DFT results

formula & space group & system & functional & remark & result \\
\hline
rock-salt LaP & Fm-3m & at 4 GPa & BLYP & without LO-TO splitting & highest zone-center phonon frequency 163 cm⁻¹ \\
cubic ScSe (scandium monoselenide) & Fm-3m & cell parameters taken from LaSe & DFT-PBEsol & - & density of states within about 0.2 eV of the Fermi level 1.057 states/eV per atom; mean Fermi velocity 4.132 10⁵ m/s \\
NaLi3Br4 & Pm-3m & - & SCAN & doubtful: it includes the strain energy of another functional's geometry & formation energy -1.8 eV per atom \\
tetragonal AlBAs2 & P-4m2 & - & GW (G0W0 from PBE) & - & calculated smallest direct gap 1.308 eV \\